Simulation summary

compound, space group, case, method, remark, a_iso(²⁷Al) [MHz], ²⁷Al anisotropic hyperfine constant b (A∥ = a + 2b) [MHz]
alpha-alumina, No. 167, "cadmium at the aluminum position, charge 0, spin 1/2, about C1 symmetry, nucleus: Al with 6 O at 1.84 to 1.97 Å, 1.89 Å from the atom with the most spin", r2SCAN on HSE06 geometries, the isotropic part lacks core polarization, -8.30, 0.27
w-aluminum nitride, -, "chromium at the aluminum position, charge 0, spin 3/2, about Cs symmetry, nucleus: Al with 4 N at 1.88 to 1.90 Å, 3.03 Å from the atom with the most spin, mean of 2 alike", PBEsol on HSE06 geometries, the isotropic part lacks core polarization, 5.21, 0.76